Calculated properties

r²SCAN+D3(BJ)-ATM run on Ge2N2O (space group Cm), Se substituting for Ge, 1 of 12 replaced (remark: doubtful: it includes the strain energy of another functional's geometry) finished: substitution energy = 4.96 eV
DFT-r2SCAN run on WCo3 (space group I4/mmm), (100) surface plane, 8.9 Å thin film (remark: doubtful) finished: magnetic moment = 0.68 μB per atom
DFT-PBEsol run on Hf2SnGeO8 (space group Cmm2), P substituting for O (site 4 of 4), 1 of 32 replaced finished: net spin moment of the cell = 1 μB, largest spin moment on one atom = 0.464 μB
HSEsol run on CdHg4Se3Te2 (space group Imm2), (100) surface plane, 4.5 Å thin film finished: ionization energy = 5.74 eV
DFT-r2SCAN run on In6N3PAs2 (space group Cm), O substituting for N (site 2 of 3), 1 of 9 replaced finished: lattice constant a = 14.58 Å, lattice constant b = 3.900 Å, lattice constant c = 9.290 Å, mean distance from the doped site to its 4 nearest neighbours = 2.497 Å, change in volume per atom = 1.492 %
DFT-r2SCAN run on HfRhGe (space group P31m) finished: lattice constant a = 6.574 Å, lattice constant c = 3.920 Å
DFT-r2SCAN run on ZrCo2Zn (space group Fm-3m), Ni substituting for Co, 1 of 16 replaced finished: density of states within about 0.4 eV of the Fermi level = 0.484 states/eV per atom
v2-sregTM run on Zr4AlC3 (space group P63/mmc), neutral C self-interstitial, supercell of 48 atoms finished: density of states within about 0.4 eV of the Fermi level = 0.257 states/eV per atom
HISS run on LaInOSe2 (space group Aem2), (110) surface plane, 10.6 Å thin film finished: electron affinity = 3.45 eV
r²SCAN+rVV10+SOC run on La3GeN (space group P4/mbm), (100) surface, 7.0 Å film finished: surface energy = 0.89 J/m²
r²SCAN+rVV10 run on CaNiRuGe2 (space group I-4m2), (100) surface plane, 8.0 Å thin film finished: surface energy = 1.76 J/m²
OFR2 run on TiWN (space group I41md), P substituting for N, 1 of 10 replaced finished: density of states within about 0.4 eV of the Fermi level = 0.561 states/eV per atom